First-principles data

Within DFT-PBEsol, Gd substituting for Sc in rock-salt ScS (space group Fm-3m) (1 in 16) is found to have a lattice parameter a of 5.174 Å, a mean dopant-site bond length (CN = 6) of 2.663 Å and a relative change in volume per atom of 1.552 %. Mg<sub>3</sub>Sc<sub>4</sub>Rh (space group P4/mmm) was studied in DFT-r2SCAN, where its lattice parameter a equals 3.344 Å and its lattice parameter c equals 15.43 Å. Within DFT-r2SCAN, a W<sub>Sr</sub> center in rock salt SrO (1 of 16 replaced) is found to have a lattice parameter a of 5.106 Å, a mean dopant-site bond length (CN = 6) of 2.290 Å and a relative change in volume per atom of -3.666 %. A Pd<sub>Pt</sub> center in BaSrPt (space group F-43m) (1 of 8 replaced) was studied in DFT-r2SCAN, where its lattice parameter a equals 7.543 Å, its mean dopant-site bond length (CN = 8) equals 3.296 Å and its relative change in volume per atom equals 0.470 %. Within DFT-r2SCAN, Ti<sub>5</sub>MoZn<sub>4</sub> (space group P4/mmm) is found to have a lattice parameter a of 3.175 Å and a lattice parameter c of 15.31 Å. Within DFT-r2SCAN, a Br<sub>S</sub> center in ZrPS (space group C2/m) (1 of 10 replaced) is found to have a lattice parameter a of 6.094 Å, a unit-cell edge length b of 12.41 Å, a lattice parameter c of 3.599 Å, a mean dopant-site bond length (CN = 4) of 2.749 Å and a relative change in volume per atom of 0.958 %. A Te<sub>S</sub> center (site 1 of 3) in Cd<sub>2</sub>Hg<sub>2</sub>S<sub>3</sub>Se (space group Pm) (1 of 12 replaced) was studied in DFT-r2SCAN, where its lattice parameter a equals 6.007 Å, its unit-cell edge length b equals 4.251 Å, its lattice parameter c equals 8.484 Å, its mean dopant-site bond length (CN = 4) equals 2.786 Å and its relative change in volume per atom equals 2.083 %. ZrTiSn (space group I4/mmm) was studied in DFT-PBEsol, where its lattice parameter a equals 3.955 Å, its lattice parameter c equals 15.57 Å, its ρ equals 7.030 g/cm³, its mean nearest-neighbour distance equals 2.845 Å and its minimum distance between any two atoms equals 2.797 Å. A Hf<sub>Zn</sub> center in ilmenite-type ZnTiO<sub>3</sub> (space group R-3) (doped with 12.5% hafnium) was studied in DFT-r2SCAN, where its lattice parameter a equals 5.107 Å, its lattice parameter c equals 13.99 Å, its mean dopant-site bond length (CN = 6) equals 2.076 Å and its relative change in volume per atom equals 1.770 %. A Nb<sub>W</sub> center (next to 9 Al and 3 Cu) in W<sub>2</sub>AgCuAl<sub>8</sub> (space group P312) (1 of 6 replaced) was studied in DFT-r2SCAN, where its lattice parameter a equals 4.957 Å, its lattice parameter c equals 8.617 Å, its mean dopant-site bond length (CN = 12) equals 2.810 Å and its relative change in volume per atom equals 0.728 %. Lu substituting for Zr in monoclinic ZrO2 (space group P21/c) (12.5% Lu) was studied in DFT-r2SCAN, where its lattice parameter a equals 5.223 Å, its unit-cell edge length b equals 5.225 Å, its lattice parameter c equals 5.345 Å, its mean dopant-site bond length (CN = 7) equals 2.242 Å and its relative change in volume per atom equals 1.456 %. MgSn4Te5 (space group R-3m) was studied in DFT-r2SCAN, where its lattice parameter a equals 4.458 Å, its lattice parameter c equals 54.49 Å, its ρ equals 6.040 g/cm³, its mean nearest-neighbour distance equals 3.130 Å and its minimum distance between any two atoms equals 3.037 Å. Within DFT-r2SCAN, a Hg<sub>Ga</sub> center in TaCuGa<sub>2</sub> (space group P4/mmm) (1 of 16 replaced) is found to have a lattice parameter a of 3.939 Å, a lattice parameter c of 3.803 Å, a mean dopant-site bond length (CN = 12) of 2.799 Å and a relative change in volume per atom of 1.380 %. P substituting for S (site 1 of 4) in Mg2Pb5S7 (space group C2/m) (1 in 21) was studied in DFT-r2SCAN, where its lattice parameter a equals 6.989 Å, its unit-cell edge length b equals 4.035 Å, its lattice parameter c equals 23.89 Å, its mean dopant-site bond length (CN = 6) equals 2.800 Å and its relative change in volume per atom equals -0.246 %. Mn<sub>6</sub>Ge<sub>2</sub>P (space group P-62m) was studied in DFT-r2SCAN, where its lattice parameter a equals 6.392 Å, its lattice parameter c equals 3.394 Å, its ρ equals 6.995 g/cm³, its mean nearest-neighbour distance equals 2.413 Å and its minimum distance between any two atoms equals 2.314 Å. Within DFT-r2SCAN, a Tl<sub>In</sub> center in ZnInAlTe<sub>4</sub> (space group I-4) (1 of 8 replaced) is found to have a lattice parameter a of 6.204 Å, a lattice parameter c of 11.99 Å, a mean dopant-site bond length (CN = 4) of 2.877 Å and a relative change in volume per atom of 0.189 %.